| Crystal | Space group | Functional | Result |
|---|---|---|---|
| hexagonal BaSr$_{3}$S$_{4}$ (barium strontium sulfide) | P6$_{3}$/mmc | MACE-MPA-0 (machine-learned potential) | elastic constant C44 22.57 GPa; highest zone-centre vibration of the computed cell 271.0 cm⁻¹; energy of mixing from BaS and SrS in the P63/mmc structure 26.39 meV/atom; Poisson's ratio (Hill average) 0.265; longitudinal speed of sound in a polycrystal 4.591 km/s; transverse speed of sound in a polycrystal 2.598 km/s |
| ScRhPt2 | C2/m | MACE-MPA-0 (machine-learned potential) | elastic constant C44 117.0 GPa; Poisson's ratio (Hill average) 0.296; longitudinal speed of sound in a polycrystal 4.636 km/s; transverse speed of sound in a polycrystal 2.494 km/s; elastic Debye temperature 329.6 K |
| hexagonal SrZnGe (strontium zinc germanide) | P-6m2 | PET-OMat-S (machine-learned potential) | elastic constant C44 24.45 GPa; Poisson's ratio (Hill average) 0.205; longitudinal speed of sound in a polycrystal 4.163 km/s; transverse speed of sound in a polycrystal 2.536 km/s; elastic Debye temperature 284.1 K |
| tetragonal RbLiCdTe$_{2}$ (rubidium lithium cadmium telluride) | I-4m2 | HSE06 hybrid DFT | elastic constant C44 5.35 GPa; Poisson's ratio (Hill average) 0.288; longitudinal speed of sound in a polycrystal 2.577 km/s; transverse speed of sound in a polycrystal 1.407 km/s; elastic Debye temperature 145.8 K |
| Si2Ge | P43212 | GGA-PBEsol | elastic constant C44 56.09 GPa; Poisson's ratio (Hill average) 0.191; Vickers hardness (empirical estimate) 8.404 GPa; longitudinal speed of sound in a polycrystal 6.176 km/s; transverse speed of sound in a polycrystal 3.819 km/s; elastic Debye temperature 472.6 K |
| tetragonal intermetallic Rh$_{3}$NiZn$_{4}$ | P4/mmm | PET-OMat-S (machine-learned potential) | elastic constant C44 96.54 GPa; Poisson's ratio (Hill average) 0.314 |
| trigonal intermetallic CoAl$_{3}$ | P-3m1 | EAM (force field) | elastic constant C44 67.77 GPa; Poisson's ratio (Hill average) 0.287; longitudinal speed of sound in a polycrystal 6.382 km/s; transverse speed of sound in a polycrystal 3.485 km/s; elastic Debye temperature 479.0 K |
| rhombohedral Sc$_{7}$AlN$_{8}$ (scandium aluminum nitride) | R-3m | SevenNet-0+D3(BJ) (machine-learned potential) | elastic constant C44 117.0 GPa; Poisson's ratio (Hill average) 0.277 |
| tetragonal intermetallic TaWMo$_{2}$ | P4/mmm | PET-MAD-S 1.6 (machine-learned potential) | elastic constant C44 93.14 GPa; Poisson's ratio (Hill average) 0.287; longitudinal speed of sound in a polycrystal 4.819 km/s; transverse speed of sound in a polycrystal 2.635 km/s; elastic Debye temperature 345.0 K |
| trigonal NaIrS$_{2}$ (sodium iridium sulfide) | P-3m1 | PET-MAD-S 1.6+D3(BJ) (machine-learned potential) | elastic constant C44 41.94 GPa; Poisson's ratio (Hill average) 0.251; longitudinal speed of sound in a polycrystal 4.614 km/s; transverse speed of sound in a polycrystal 2.660 km/s; elastic Debye temperature 338.5 K |
| rhombohedral intermetallic CoCu$_{6}$ | R-3m | MEAM (force field) | elastic constant C44 44.91 GPa; Poisson's ratio (Hill average) 0.341; longitudinal speed of sound in a polycrystal 5.070 km/s; transverse speed of sound in a polycrystal 2.491 km/s; elastic Debye temperature 366.5 K |
| tetragonal intermetallic Ti$_{3}$TaRu$_{4}$ | P4/mmm | PET-MAD-S 1.6 (machine-learned potential) | elastic constant C44 79.17 GPa; Poisson's ratio (Hill average) 0.258; longitudinal speed of sound in a polycrystal 5.274 km/s; transverse speed of sound in a polycrystal 3.011 km/s; elastic Debye temperature 404.7 K |